Simulation summary

| Crystal | System | Theory | Remark | Result |
|---|---|---|---|---|
| InGaZnO4 (amorphous, quench rate = 270 K/ps) | O atom (bonded to 2 Ga and 1 Zn; 3.11 Å from the defect) at an O vacancy holding one H (charge +1; as H on metal; the missing O was bonded to 2 In and 2 Zn; nearest metals Zn at 1.8 Å, Zn at 1.8 Å, In at 2.6 Å, In at 2.7 Å and Ga at 2.8 Å) | DFT (r2SCAN) | such values missed their lab check; a learned potential made the glass | quadrupole coupling C_Q of ¹⁷O 4.44 MHz; field-gradient asymmetry η 0.72 |
| In-Ga-O in the amorphous phase (In:Ga at. ratio 3:1) | O atom (bonded to 2 In and 1 Ga; 3.49 Å from the defect) at an O vacancy holding one H (charge +1; as H on metal; the missing O was bonded to 4 In; nearest metals In at 2.1 Å, In at 2.2 Å, In at 2.3 Å, In at 3.0 Å and Ga at 3.3 Å) | LAK on r²SCAN geometries | such values missed their lab check; a learned potential made the glass | quadrupole coupling C_Q of ¹⁷O -3.73 MHz |